Computed values

PtVMoSe6 [Cm], 2D form, number of layers: 1 by r2SCAN+rVV10 => density of states within about 0.2 eV of the Fermi energy 0.414 states/eV per atom